Calculated properties

* Ni8Zr3Sc (No. 160): r²SCAN unscreened free-electron (Drude) plasma energy 2.96 eV, lowest unscreened intraband plasma energy over electric-field directions 2.77 eV, lowest bulk plasmon energy 15.30 eV, localized surface plasmon resonance quality factor −ε_1/ε_2 at 633 nm 0.55, total solar absorptance of an opaque surface 35 %, visible light transmittance of a 10 nm film 21 %
* Pt4Pd3Hf (No. 71): r²SCAN unscreened free-electron (Drude) plasma energy 4.48 eV, lowest unscreened intraband plasma energy over electric-field directions 3.15 eV, lowest bulk plasmon energy 22.14 eV, localized surface plasmon resonance quality factor −ε_1/ε_2 at 633 nm 0.26, total solar absorptance of an opaque surface 34 %, visible light transmittance of a 10 nm film 18 %
* TaRu2Ge (No. 139): r²SCAN unscreened free-electron (Drude) plasma energy 3.21 eV, lowest unscreened intraband plasma energy over electric-field directions 2.37 eV, lowest bulk plasmon energy 22.66 eV, total solar absorptance of an opaque surface 52 %, visible light transmittance of a 10 nm film 20 %, width of the hyperbolic region 0.00 eV
* Ga4HfSc (No. 71): r²SCAN unscreened free-electron (Drude) plasma energy 4.68 eV, lowest unscreened intraband plasma energy over electric-field directions 3.51 eV, lowest bulk plasmon energy 15.66 eV, total solar absorptance of an opaque surface 42 %, visible light transmittance of a 10 nm film 21 %, width of the hyperbolic region 0.00 eV
* BaPtAs2 (P2/m): r²SCAN+rVV10 unscreened free-electron (Drude) plasma energy 2.27 eV, lowest unscreened intraband plasma energy over electric-field directions 1.57 eV, lowest bulk plasmon energy 11.23 eV, total solar absorptance of an opaque surface 59 %, visible light transmittance of a 10 nm film 34 %, width of the hyperbolic region 0.00 eV
* TiP2 (No. 140): r²SCAN unscreened free-electron (Drude) plasma energy 2.98 eV, lowest unscreened intraband plasma energy over electric-field directions 2.64 eV, lowest bulk plasmon energy 20.89 eV, onset of interband transitions 0.60 eV, total solar absorptance of an opaque surface 52 %, visible light transmittance of a 10 nm film 19 %
* Rh6WMg5 (No. 71): r²SCAN unscreened free-electron (Drude) plasma energy 4.03 eV, lowest unscreened intraband plasma energy over electric-field directions 3.39 eV, lowest bulk plasmon energy 15.92 eV, total solar absorptance of an opaque surface 41 %, visible light transmittance of a 10 nm film 19 %, width of the hyperbolic region 0.00 eV
* Mn2Co4Zn2C (I4/mmm): r²SCAN unscreened free-electron (Drude) plasma energy 3.54 eV, lowest unscreened intraband plasma energy over electric-field directions 3.15 eV, lowest bulk plasmon energy 15.57 eV, total solar absorptance of an opaque surface 43 %, visible light transmittance of a 10 nm film 21 %, width of the hyperbolic region 0.00 eV
* AuTaZr2 (No. 47): r²SCAN unscreened free-electron (Drude) plasma energy 4.85 eV, lowest unscreened intraband plasma energy over electric-field directions 4.34 eV, lowest bulk plasmon energy 16.47 eV, localized surface plasmon resonance quality factor −ε_1/ε_2 at 633 nm 0.21, total solar absorptance of an opaque surface 38 %, visible light transmittance of a 10 nm film 22 %
* Ni3Ti-type Pt3Ti: r²SCAN unscreened free-electron (Drude) plasma energy 1.66 eV, lowest unscreened intraband plasma energy over electric-field directions 1.52 eV, total solar absorptance of an opaque surface 39 %, visible light transmittance of a 10 nm film 9 %, width of the hyperbolic region 0.00 eV, mean interband ε″ (800–2500 nm) 37
* ZnCu4Ni (No. 12): r²SCAN unscreened free-electron (Drude) plasma energy 6.84 eV, lowest unscreened intraband plasma energy over electric-field directions 6.43 eV, lowest bulk plasmon energy 10.68 eV, localized surface plasmon resonance quality factor −ε_1/ε_2 at 633 nm 0.64, total solar absorptance of an opaque surface 28 %, visible light transmittance of a 10 nm film 26 %
* Ti4InC2Bi (No. 187): r²SCAN unscreened free-electron (Drude) plasma energy 3.97 eV, lowest unscreened intraband plasma energy over electric-field directions 1.70 eV, lowest bulk plasmon energy 15.73 eV, localized surface plasmon resonance quality factor −ε_1/ε_2 at 633 nm 0.10, total solar absorptance of an opaque surface 44 %, visible light transmittance of a 10 nm film 28 %
* InZr3C2 MAX phase: r²SCAN unscreened free-electron (Drude) plasma energy 3.56 eV, lowest unscreened intraband plasma energy over electric-field directions 1.87 eV, lowest bulk plasmon energy 15.96 eV, total solar absorptance of an opaque surface 49 %, visible light transmittance of a 10 nm film 26 %, width of the hyperbolic region 0.00 eV
* Au10Cu2Sr (No. 69): r²SCAN unscreened free-electron (Drude) plasma energy 5.11 eV, lowest unscreened intraband plasma energy over electric-field directions 4.94 eV, localized surface plasmon resonance quality factor −ε_1/ε_2 at 633 nm 1.0, total solar absorptance of an opaque surface 30 %, visible light transmittance of a 10 nm film 39 %, width of the hyperbolic region 0.00 eV
* AlSc (No. 55): r²SCAN unscreened free-electron (Drude) plasma energy 3.22 eV, lowest unscreened intraband plasma energy over electric-field directions 2.92 eV, lowest bulk plasmon energy 14.29 eV, localized surface plasmon resonance quality factor −ε_1/ε_2 at 633 nm 0.01, total solar absorptance of an opaque surface 43 %, visible light transmittance of a 10 nm film 22 %
* Zn4Ag3Sc (No. 123): r²SCAN unscreened free-electron (Drude) plasma energy 5.15 eV, lowest unscreened intraband plasma energy over electric-field directions 4.90 eV, lowest bulk plasmon energy 11.87 eV, localized surface plasmon resonance quality factor −ε_1/ε_2 at 633 nm 0.28, total solar absorptance of an opaque surface 36 %, visible light transmittance of a 10 nm film 30 %
* Ni2RhZnC (P4/mmm): r²SCAN unscreened free-electron (Drude) plasma energy 3.72 eV, lowest unscreened intraband plasma energy over electric-field directions 3.51 eV, lowest bulk plasmon energy 15.86 eV, total solar absorptance of an opaque surface 45 %, visible light transmittance of a 10 nm film 29 %, width of the hyperbolic region 0.00 eV
* Au2V5Ti (No. 115): r²SCAN unscreened free-electron (Drude) plasma energy 2.38 eV, lowest unscreened intraband plasma energy over electric-field directions 1.94 eV, lowest bulk plasmon energy 13.84 eV, localized surface plasmon resonance quality factor −ε_1/ε_2 at 633 nm 0.10, total solar absorptance of an opaque surface 38 %, visible light transmittance of a 10 nm film 16 %
* La2AgSn3 (Fmmm): r²SCAN unscreened free-electron (Drude) plasma energy 2.47 eV, lowest unscreened intraband plasma energy over electric-field directions 2.22 eV, lowest bulk plasmon energy 12.30 eV, total solar absorptance of an opaque surface 48 %, visible light transmittance of a 10 nm film 27 %, width of the hyperbolic region 0.00 eV
* Ir6Mg5Si (No. 71): r²SCAN unscreened free-electron (Drude) plasma energy 6.11 eV, lowest unscreened intraband plasma energy over electric-field directions 5.89 eV, lowest bulk plasmon energy 19.39 eV, localized surface plasmon resonance quality factor −ε_1/ε_2 at 633 nm 0.05, total solar absorptance of an opaque surface 34 %, visible light transmittance of a 10 nm film 32 %
* Ga2Co4Mn2C (No. 139): r²SCAN unscreened free-electron (Drude) plasma energy 3.37 eV, lowest unscreened intraband plasma energy over electric-field directions 3.23 eV, lowest bulk plasmon energy 17.41 eV, total solar absorptance of an opaque surface 49 %, visible light transmittance of a 10 nm film 21 %, width of the hyperbolic region 0.00 eV
* MgHf (Pmmn): r²SCAN unscreened free-electron (Drude) plasma energy 2.57 eV, lowest unscreened intraband plasma energy over electric-field directions 1.68 eV, lowest bulk plasmon energy 14.17 eV, localized surface plasmon resonance quality factor −ε_1/ε_2 at 633 nm 0.18, total solar absorptance of an opaque surface 38 %, visible light transmittance of a 10 nm film 19 %
* PdIrLaCa (No. 216): r²SCAN unscreened free-electron (Drude) plasma energy 2.07 eV, lowest bulk plasmon energy 10.98 eV, localized surface plasmon resonance quality factor −ε_1/ε_2 at 633 nm 0.25, total solar absorptance of an opaque surface 40 %, visible light transmittance of a 10 nm film 29 %, mean interband ε″ (800–2500 nm) 55
* Rh2CrMo (No. 139): r²SCAN unscreened free-electron (Drude) plasma energy 5.08 eV, lowest unscreened intraband plasma energy over electric-field directions 4.58 eV, lowest bulk plasmon energy 9.71 eV, total solar absorptance of an opaque surface 33 %, visible light transmittance of a 10 nm film 8 %, width of the hyperbolic region 0.00 eV